Simulation summary

At the r2SCAN+rVV10 level, monoclinic (P21/c) ZrO2 with Y on 12.5% of the cation sites, Ge on 6.25% of the cation sites and compensating vacancies on 3.12% of the O sites (stress-free, one quasi-random Zr26Y4Ge2O62 cell) (remark: not checked against measurements) shows a direction-averaged optical permittivity of 4.64.
According to r2SCAN+rVV10, Al-substituted m-phase Hf0.5Zr0.5O2 (P21/c) with an Al cation fraction of 12.5% and a compensating O-vacancy fraction of 3.12% (in-plane lattice fixed to the polar phase's (111) plane at +2% biaxial strain, most stable orientation of this phase, one Hf14Zr14Al4O62 special quasirandom structure) (remark: not checked against measurements) has a direction-averaged optical permittivity of 4.67.
At the r²SCAN level, polar Pca2₁ HfO2 containing La on 6.25% of cation sites together with compensating O-site vacancies on 1.56% of O sites (unstressed, disorder represented by a single Hf30La2O63 quasirandom cell) (remark: not checked against measurements) shows a direction-averaged optical permittivity of 4.68.
At the GGA-PBEsol level, Mg-doped tetragonal (P42/nmc) ZrO2 with Mg on 3.12% of cation sites and compensating vacancies on 1.56% of O sites (in-plane lattice fixed to the polar phase's (111) plane at 0% biaxial strain, most stable orientation of this phase, one Zr31MgO63 special quasirandom structure) (remark: not checked against measurements) shows a direction-averaged optical permittivity of 5.49.
At the r2SCAN+rVV10 level, polar orthorhombic (Pca21) Hf0.5Zr0.5O2 with Mg on 3.12% of the cation sites and compensating vacancies on 1.56% of the O sites (stress-free, one quasi-random Zr16Hf15MgO63 cell) (remark: not checked against measurements) shows a direction-averaged optical permittivity of 4.83.
At the LDA level, polar Pca2₁ ZrO2 containing Al on 6.25% of cation sites together with compensating O-site vacancies on 1.56% of O sites (unstressed, disorder represented by a single Zr30Al2O63 quasirandom cell) (remark: not checked against measurements) shows a direction-averaged optical permittivity of 5.37.
According to LDA, polar orthorhombic (Pca21) HfO2 with C on 3.12% of the cation sites (unstressed, disorder represented by a single Hf31CO64 quasirandom cell) (remark: not checked against measurements) has a direction-averaged optical permittivity of 5.08.
According to r²SCAN, P42/nmc tetragonal ZrO2 containing 6.25% cerium on the metal sites (in-plane lattice fixed to the polar phase's (111) plane at 0% biaxial strain, most stable orientation of this phase, one Zr30Ce2O64 special quasirandom structure) (remark: not checked against measurements) has a direction-averaged optical permittivity of 5.20.
According to HSE06, t-phase (P42/nmc) Hf0.5Zr0.5O2 with La and Ce dopants on 6.25% and 3.12% of the cation sites and compensating vacancies on 1.56% of the O sublattice (unstressed, disorder represented by a single Zr15Hf14La2CeO63 quasirandom cell) (remark: not checked against measurements) has a direction-averaged optical permittivity of 4.60.
According to GGA-PBEsol, Sr-doped tetragonal (P42/nmc) Hf0.5Zr0.5O2 with Sr on 3.12% of cation sites and compensating vacancies on 1.56% of O sites (in-plane lattice fixed to the polar phase's (111) plane at 0% biaxial strain, most stable orientation of this phase, one Zr16Hf15SrO63 special quasirandom structure) (remark: not checked against measurements) has a direction-averaged optical permittivity of 5.31.
According to GGA-PBEsol, P21/c-phase HfO2 with 12.5% of cation sites Gd, 6.25% of cation sites Ge and 3.12% of O sites vacant to compensate charge (unstressed, disorder represented by a single Hf26Gd4Ge2O62 quasirandom cell) (remark: not checked against measurements; a more distorted form of the stress-free monoclinic phase is lower) has a direction-averaged optical permittivity of 4.80.
According to r²SCAN, P42/nmc tetragonal HfO2 containing 9.38% silicon on the metal sites (unstressed, disorder represented by a single Hf29Si3O64 quasirandom cell) (remark: not checked against measurements; the tetragonal cell is distorted, and is tetragonal only on average) has a direction-averaged optical permittivity of 4.57.
According to r²SCAN, t-phase HfO2 (space group P42/nmc) with 12.5 cation% Ga and 12.5 cation% Nb (unstressed, disorder represented by a single Hf24Ga4Nb4O64 quasirandom cell) (remark: not checked against measurements; the tetragonal cell is distorted, and is tetragonal only on average; the cell is held, and may deform if free) has a direction-averaged optical permittivity of 4.78.
At the LDA level, polar Pca2₁ Hf0.5Zr0.5O2 containing Ga on 12.5% of cation sites together with compensating O-site vacancies on 3.12% of O sites (unstressed, disorder represented by a single Hf14Zr14Ga4O62 quasirandom cell) (remark: not checked against measurements) shows a direction-averaged optical permittivity of 5.16.
At the r²SCAN level, Zn-substituted m-phase Hf0.5Zr0.5O2 (P21/c) with a Zn cation fraction of 3.12% and a compensating O-vacancy fraction of 1.56% (unstressed, disorder represented by a single Zr16Hf15ZnO63 quasirandom cell) (remark: not checked against measurements) shows a direction-averaged optical permittivity of 4.66.
According to GGA-PBEsol, tetragonal (P42/nmc) ZrO2 with Si on 6.25% of the cation sites, the dopants occupying adjacent cation planes in turn, normal to the b axis of the polar phase (supercell of Zr30Si2O64, σ_ij = 0 for all components) (remark: not checked against measurements) has a direction-averaged optical permittivity of 5.48.
According to LDA, Ga-substituted m-phase Hf0.5Zr0.5O2 (P21/c) with a Ga cation fraction of 18.8% and a compensating O-vacancy fraction of 4.69% (unstressed, disorder represented by a single Hf13Zr13Ga6O61 quasirandom cell) (remark: not checked against measurements; the cell is held, and may deform if free) has a direction-averaged optical permittivity of 4.92.
At the r²SCAN level, the P21/c monoclinic phase of ZrO2 with Sn dopants occupying 6.25% of cation sites (unstressed, disorder represented by a single Zr30Sn2O64 quasirandom cell) (remark: not checked against measurements) shows a direction-averaged optical permittivity of 4.83.
At the GGA-PBEsol level, tetragonal (P42/nmc) ZrO2 with Sc on 6.25% of the cation sites and compensating vacancies on 1.56% of the O sites (clamped to the polar phase's (001) plane at -1% biaxial strain, in its own lowest orientation, one quasi-random Zr30Sc2O63 cell) (remark: not checked against measurements) shows a direction-averaged optical permittivity of 5.52.
According to LDA, ZrO2 in the monoclinic P21/c phase, La substituting on 6.25% of cation sites and H on 3.12% of anion sites (unstressed, disorder represented by a single Zr30La2O62H2 quasirandom cell) (remark: not checked against measurements) has a direction-averaged optical permittivity of 5.31.
At the GGA-PBEsol level, t-phase HfO2 (space group P42/nmc) with 6.25 cation% Al and 6.25 cation% Nb (in-plane lattice fixed to the polar phase's (001) plane at +2% biaxial strain, most stable orientation of this phase, one Hf28Al2Nb2O64 special quasirandom structure) (remark: not checked against measurements; the tetragonal cell is distorted, and is tetragonal only on average) shows a direction-averaged optical permittivity of 5.00.
According to r2SCAN+rVV10, monoclinic (P21/c) ZrO2 with Te on 12.5% of the cation sites (stress-free, one quasi-random Zr28Te4O64 cell) (remark: not checked against measurements) has a direction-averaged optical permittivity of 5.12.
According to r²SCAN, Hf0.5Zr0.5O2:(Ga,Ta) in the polar Pca2₁ phase, on 6.25% and 6.25% of cation sites respectively (unstressed, disorder represented by a single Hf14Zr14Ga2Ta2O64 quasirandom cell) (remark: not checked against measurements) has a direction-averaged optical permittivity of 4.89.
According to HSE06, t-phase ZrO2 (space group P42/nmc) with 3.12 cation% Ca and 6.25 cation% Nb (unstressed, disorder represented by a single Zr29Nb2CaO64 quasirandom cell) (remark: not checked against measurements) has a direction-averaged optical permittivity of 4.75.
According to HSE06, Gd-doped tetragonal (P42/nmc) HfO2 with Gd on 6.25% of cation sites and compensating vacancies on 1.56% of O sites (unstressed, disorder represented by a single Hf30Gd2O63 quasirandom cell) (remark: not checked against measurements; the tetragonal cell is distorted, and is tetragonal only on average; the cell is held, and may deform if free) has a direction-averaged optical permittivity of 4.38.
According to r²SCAN, tetragonal Sr:HfO2 (space group P42/nmc) with 6.25% Sr on the cation sublattice, 3.12% compensating vacancies on the O sublattice and sequential dopant filling of adjacent cation layers perpendicular to the polar phase's c axis (supercell of Hf30Sr2O62, σ_ij = 0 for all components) (remark: not checked against measurements; the tetragonal cell is distorted, and is tetragonal only on average) has a direction-averaged optical permittivity of 4.61.
According to r²SCAN, Ba-doped tetragonal (P42/nmc) ZrO2 with Ba on 3.12% of cation sites and compensating vacancies on 1.56% of O sites (in-plane lattice fixed to the polar phase's (111) plane at -1% biaxial strain, most stable orientation of this phase, one Zr31BaO63 special quasirandom structure) (remark: not checked against measurements; the tetragonal cell is distorted, and is tetragonal only on average) has a direction-averaged optical permittivity of 4.99.
At the r2SCAN+rVV10 level, P21/c-phase HfO2 with 6.25% of cation sites La, 6.25% of cation sites Gd and 3.12% of O sites vacant to compensate charge (unstressed, disorder represented by a single Hf28La2Gd2O62 quasirandom cell) (remark: not checked against measurements) shows a direction-averaged optical permittivity of 4.54.
According to GGA-PBEsol, P42/nmc tetragonal Hf0.5Zr0.5O2 containing 6.25% germanium on the metal sites (in-plane lattice fixed to the polar phase's (111) plane at -2% biaxial strain, most stable orientation of this phase, one Hf15Zr15Ge2O64 special quasirandom structure) (remark: not checked against measurements; the tetragonal cell is distorted, and is tetragonal only on average) has a direction-averaged optical permittivity of 5.26.
According to LDA, monoclinic P21/c HfO2 with 6.25% of the cation sites substituted by Mo and 3.12% left vacant for charge compensation (unstressed, disorder represented by a single Hf29Mo2O64 quasirandom cell) (remark: not checked against measurements) has a direction-averaged optical permittivity of 5.24.
At the GGA-PBEsol level, Sc-substituted m-phase Hf0.25Zr0.75O2 (P21/c) with a Sc cation fraction of 6.25% and a compensating O-vacancy fraction of 1.56% (unstressed, disorder represented by a single Zr23Hf7Sc2O63 quasirandom cell) (remark: not checked against measurements) shows a direction-averaged optical permittivity of 5.17.
According to HSE06, polar Pca2₁ ZrO2 containing Dy on 12.5% of cation sites together with compensating O-site vacancies on 3.12% of O sites (unstressed, disorder represented by a single Zr28Dy4O62 quasirandom cell) (remark: not checked against measurements; a more distorted form of the stress-free polar phase is lower) has a direction-averaged optical permittivity of 4.52.